Computed values

Formula  Space group  Case  Method  Remark  Formation energy E$_{f}$ [eV]
CaPt$_{4}$Sc  F$\bar{4}$3m, cubic  neutral antisite Sc on the Ca sublattice (ScCa), 24-atom cell, from the pure elements  GGA-PBEsol  -  -0.4
Cl$_{2}$Sb$_{2}$WZr  P$\bar{6}$m2, hexagonal  neutral antisite W on the Sb sublattice (WSb), 24-atom cell, from the pure elements  PET-MAD-S 1.6 (machine-learned potential)  doubtful: it includes the strain energy of another functional's geometry  2.1